First-principles data

Task: estimate the HSE result for substitutional Hf on the Mo site with an adjacent H adatom in freestanding single-layer 2H-MoTe2 (remark: the same atoms are lower as another defect; such sites, shapes and spins missed their lab check).
Answer: shortest H–Hf bond length, charge state -1 1.97 Å and Bader partial charge on the H atom, cell charge -1 -0.24 e